Simulation summary

* Pd2CuSn2 intermetallic (space group P-3m1), on the lattice of Pd2AgSn2: HISS+SOC computed band gap 0.00 eV
* HOScSe (space group P21/m), on the lattice of YHOSe: HSE06 computed band gap 2.51 eV
* LaGa6Zn intermetallic (space group P4/mmm): WC computed band gap 0.00 eV
* AlCNSi (space group P3m1), at 4 GPa: GW (G₀W₀@r2SCAN) computed band gap 4.74 eV
* PtAlF6 (space group C2/m), on the lattice of PtInF6: HSE06 computed band gap 0.00 eV
* BrH4P (space group P4/nmm): r2SCAN+D3(BJ) computed band gap 4.62 eV
* F2Lu2OSe (space group R-3m), +2% biaxial strain in the (11-20) plane: HSE06 computed band gap 3.55 eV
* Hg4SSe2Te (space group P3m1): r²SCAN computed band gap 0.00 eV
* CdGe4Te5 (space group I4/mmm): r²SCAN computed band gap 0.00 eV
* GeMg2N4Si (space group I-4): B3PW91 computed band gap 5.19 eV
* Ba2ClGaO3 (space group P4/nmm), on the lattice of Ba2ScO3Cl: r2SCAN+rVV10 computed band gap 2.13 eV
* ZrMo4 intermetallic (space group R-3m): WC computed band gap 0.00 eV